DFT results

| formula | space group | method | lightness in the CIE L*a*b* color space | CIELAB a* | CIELAB b* (+ yellow, − blue) | CIELAB chroma |
|---|---|---|---|---|---|---|
| Ca2GaGe | Amm2 | r2SCAN | 73 | 4 | 3 | 5 |
| Hf4C2SbAs | P-6m2 | r2SCAN | 76 | 2 | 9 | 10 |
| RhPd2AgIn4 | R-3m | r2SCAN | 76 | 4 | 6 | 8 |
| V3Cr3Mn2 | Pmmm | r2SCAN | 77 | 0.00 | -3 | 3 |
| TbRhSi3 | I4mm | r2SCAN | 79 | 2 | 1 | 2 |
| Ta2MoSi2 | P4/mbm | r2SCAN | 76 | 1 | 2 | 2 |
| La8Sb3Te4S | R-3m | r2SCAN+rVV10 | 58 | 0.00 | -5 | 5 |
| Nb2Ge | I4/mcm | r2SCAN | 79 | 2 | 2 | 3 |
| ScHfNiSi2 | C2/m | r2SCAN | 75 | -1 | 6 | 6 |
| Nb6CrRu | I4/mmm | r2SCAN | 82 | 1 | 2 | 3 |
| VMnFe | P3m1 | r2SCAN | 79 | 2 | 1 | 3 |
| AgSn5 | Cmmm | r2SCAN | 93 | 0.00 | 1 | 1 |
| Ca2Cu3ZnP4 | P-4m2 | r2SCAN | 67 | -5 | -5 | 7 |
| Ca3Mg4Zn4 | Immm | r2SCAN | 89 | -3 | 0.00 | 3 |
| Rh4PtIn5 | P4/mmm | r2SCAN | 73 | 2 | 5 | 5 |
| SrEu2SbBr3 | P4/mmm | r2SCAN+rVV10 | 52 | -2 | 4 | 4 |
| Au8Zn5Ga | I-4 | r2SCAN | 94 | 0.00 | 3 | 3 |
| Pd5SnSb | P4/mmm | r2SCAN | 84 | 1 | 10 | 10 |
| AgMg5S6 | C2/m | r2SCAN | 40 | 6 | -3 | 6 |
| Hf2ZnGa3 | Cmmm | r2SCAN | 77 | 0.00 | -1 | 1 |
| YAu2Si | Cmcm | r2SCAN | 77 | -2 | -1 | 3 |
| Mg3Au | P-3c1 | r2SCAN | 88 | -2 | 0.00 | 2 |
| VTc | Pm-3m | r2SCAN | 81 | -2 | 0.00 | 2 |
| Ca5Bi3O12 | P-62m | r2SCAN | 42 | 1 | -12 | 12 |